Calculated properties

According to MACE-MPA-0 (machine-learned potential), tetragonal calcium cobalt silicide CaCo2Si2 (I4/mmm, #139) (under uniaxial strain of +1% in the [110] direction) has a lowest q = 0 optical phonon frequency ν_opt (minus sign if imaginary) of 170.9 cm-1.

At the TM level, ScAg2Zn (Fm-3m) shows a volume of 17.1 Å^3/atom.

At the DFT (PBEsol) level, tetragonal potassium azide (P4/mmm, #123) shows an elastic stiffness constant C44 of -0.64 GPa.

According to MACE-MPA-0 (machine-learned potential), cubic Pd-Cu compound Pd3Cu (Pm-3m, #221) has a GH of 54.92 GPa, a VRH-averaged elastic modulus E of 147.3 GPa, an elastic stiffness constant C11 of 195.4 GPa, an elastic stiffness constant C12 of 134.4 GPa, an elastic stiffness constant C44 of 81.45 GPa and a Voigt-Reuss-Hill Poisson ratio ν_VRH of 0.341.

According to EAM (force field), orthorhombic Mg-Pd compound MgPd5 (Cmmm, #65) (at a pressure of 3 GPa) has a lowest q = 0 optical phonon frequency ν_opt (minus sign if imaginary) of 112.8 cm-1.

According to DFT (PBEsol), monoclinic copper indium scandium oxide Cu2InScO4 (P2/m, #10) has a volume of 13.1 Å^3/atom.

According to DFT (r2SCAN), Cd2Hg2SeS2Te (Pm) has an average distance from Cd to its 4 nearest neighbors of 2.646 angstrom.

At the SevenNet-0 (machine-learned potential) level, Ag3SF (R3) shows a lowest q = 0 optical phonon frequency ν_opt (minus sign if imaginary) of 45.65 cm-1.

At the DFT-LDA level, tetragonal barium zinc titanium selenide BaZnTiSe4 (P4/nbm, #125) shows a volume of 27.2 Å^3/atom.

According to DFT (PBEsol), tetragonal copper gallium bromide CuGaBr4 (I-4, #82) (remark: doubtful: two programs disagree under PBEsol) has a volume of 28.9 Å^3/atom.

At the OFR2 level, hexagonal hafnium selenide HfSe (P63/mmc, #194) (at the lattice parameters of TiSe) shows a mean density of states in a window of roughly ±0.2 eV centred on EF of 0.364 states/eV per atom and a mean carrier speed at the Fermi energy of 4.437 10⁵ m/s.

According to vdW-DF2, Ba4Ga4AlSi3 (I-42m) has a mean density of states in a window of roughly ±0.4 eV centred on EF of 0.454 states/eV per atom.